Task: estimate the r2SCAN on HSE06 geometries result for the point defect Si(i) in α-quartz SiO2 (space group P3221) (charge +1, spin 1/2, about C1 symmetry, nucleus: Si with 2 O at 1.61 to 1.85 Å and 1 Si at 2.30 Å, part of the defect and with the most spin) (remark: the state is in doubt).
Answer: net spin on the atom (in its Voronoi cell) 0.570 electrons

Q: What does HSE06//r2SCAN+rVV10 give for the originally bare (10-10) face of wurtzite-type ZnO after uptake of 4.5 HBr molecules per square nanometer (1.34 nm² supercell)?
A: The shift of the vacuum level from the unmodified surface (against the potential deep in the slab) is 1.19 eV.

Task: estimate the r2SCAN+rVV10 result for a surface Si atom (bonded to Si and 2 Ge, and to Ru of the adsorbate; 0.2 Å above the adsorbate-free surface's top heavy atom) beside reacted (benzene)(1,3-cyclohexadiene)ruthenium (turned into C12H15Ru (with H from the slab, on Si)) on H-terminated Si0.5Ge0.5(100)-(2×1) (one H per dimer atom) (0.82 nm⁻² coverage) (remark: one random arrangement of the alloy; other products may be lower).
Answer: bond length Si-Si 2.40 Å, shortest bond length Si-Ge 2.45 Å, longest bond length Si-Ge 2.46 Å and bond length Si-Ru (to the adsorbate) 2.33 Å

Q: What does optB88-vdW//rev-vdW-DF2 give for Al/Co-terminated CoAl(110) with adsorbed CH3C(N)NH (remark: the same calculation in rev-vdW-DF2 missed its lab check)?
A: The formation energy (against CH4(g), NH3(g) and H2(g)) is 1.22 eV.

Q: What does HSE06 give for interstitial H near the interface of orthorhombic Hf0.5Zr0.5O2(100) on amorphous SiO2 (4.0 Å into the orthorhombic Hf0.5Zr0.5O2 from interface 2, bonded to 1 O at charge +1, bonded to 2 Hf + 1 Zr at charge -1) (remark: one site in one model; a metastable level; the H stays a proton, with its electrons on the stack's own atoms; this method missed its lab check)?
A: The transition level above valence band of orthorhombic Hf0.5Zr0.5O2 (+1/0) is 4.96 eV, the transition level below conduction band of orthorhombic Hf0.5Zr0.5O2 (+1/0) is 0.61 eV, the transition level above valence band of amorphous SiO2 (+1/0) is 5.35 eV, the transition level below conduction band of amorphous SiO2 (+1/0) is 2.12 eV, the transition level above valence band of orthorhombic Hf0.5Zr0.5O2 (0/-1) is 2.95 eV and the transition level below conduction band of orthorhombic Hf0.5Zr0.5O2 (0/-1) is 2.62 eV.

Task: estimate the scalar-relativistic MP2 result for a two-atom system of uncharged Cl and Pd in free space (lowest-energy state found, classical scattering from the repulsive branch, as a function of c.m. collision energy) (remark: not checked against measurements).
Answer: momentum-transfer cross section (at 100 eV) 3.72 Å², momentum-transfer cross section (at 300 eV) 2.36 Å², momentum-transfer cross section (at 1000 eV) 1.27 Å² and momentum-transfer cross section (at 3000 eV) 0.618 Å²

Q: What does ωB97M-V//ωB97X-D3(BJ) give for gaseous Mo(CNMe)⁻ (anion of: (methyl isocyanide)molybdenum) (remark: spin-contaminated)?
A: The ground-state spin multiplicity is 4.

Q: What does r2SCAN+rVV10 give for Pt(MeCp)Me3 adsorbed on bare Ru(0001) (intact molecule, surface coverage 0.99 nm^-2) (remark: this method missed its lab check; partly dissociated, with a bond stretched by over 18%; at best metastable, as a reacted form is lower in r2SCAN+rVV10)?
A: The adsorption energy (negative if bound) is -1.84 eV.

Q: What does r2SCAN-D4//ωB97X-D3(BJ) give for the gas-phase dissociative ionization e⁻ + EtPO3H2 → CH2P(O)(OH)2⁺ (rearranged) + CH3 + 2 e⁻ (parent molecule: ethylphosphonic acid) (remark: not checked against measurements)?
A: The thermochemical threshold energy at 0 K is 11.79 eV.

Q: What does HSE06 on r2SCAN geometries give for an O atom (bonded to 1 Ga and 2 Zn at 1.81 to 1.96 Å) in a-In–Ga–Zn–O with cation ratio In:Ga:Zn = 1:3:2 (undefected host, quenched structure no. 3) (remark: such values missed their lab check; a learned potential made the glass; the sign means little, as η is near 1)?
A: The quadrupole coupling C_Q of ¹⁷O is -3.76 MHz.

Task: estimate the scalar-relativistic r2SCAN result for a two-atom system of uncharged Co and Br in free space (in the lowest electronic state located).
Answer: highest occupied orbital energy (2 Å apart) -4.71 eV

Task: estimate the PBE0-D3(BJ)//ωB97X-D3(BJ) result for SH⁻ formation from gaseous SiF2(SH) by electron-induced ion-pair dissociation, leaving SiF2⁺ (remark: not checked against measurements).
Answer: thermochemical threshold energy at 0 K 10.38 eV

Q: What does r2SCAN give for Al SIA diffusion along the Σ3(111)[1-10] STGB of CsCl-type RuAl (remark: not checked against measurements; the defect's lowest form includes an antisite, and might come apart; a path might leave an antisite behind)?
A: The migration barrier in the easiest direction minus the bulk's is 1.37 eV and the migration barrier in the easiest direction minus the bulk's, plus the segregation energy is -2.54 eV.

Q: What does HSE06 at r2SCAN's lattice give for the point defect C(i) in monoclinic HfO2 (space group P21/c) (charge +1, C1 symmetry, local vibrational mode: the 2nd highest of 2, an asymmetric O-C-O stretch) (remark: its lab check passed, but had no case like this)?
A: The harmonic wavenumber is 946 cm-1.

Task: estimate the transition-state theory on r2SCAN+rVV10 result for a single Cu adatom on Cu(111) with a 3:1 Cu:Ag mixed surface layer (remark: not checked against measurements; the added element's arrangement is assumed; the prefactor is assumed, and may be tenfold off).
Answer: rate per path of exchange with a surface atom (25 °C) 7.7e-06 s⁻¹, rate per path of exchange with a surface atom (100 °C) 0.027 s⁻¹, rate per path of exchange with a surface atom (250 °C) 300 s⁻¹ and rate per path of exchange with a surface atom (400 °C) 53000 s⁻¹

Q: What does r2SCAN give for amorphous indium gallium zinc oxide (In:Ga:Zn = 2:1:3 in atomic ratio) with interstitial hydrogen (charge -1, hydroxyl O bonded to Zn at 1.99, 2.02 and 2.02 Å, next O at 1.61 Å from H) (remark: a learned potential made the glass; this method's wavenumbers just missed their lab check)?
A: The harmonic O-H stretch wavenumber is 2994 cm-1, the O-H bond length is 1.001 Å and the Bader charge of H is 0.60 e.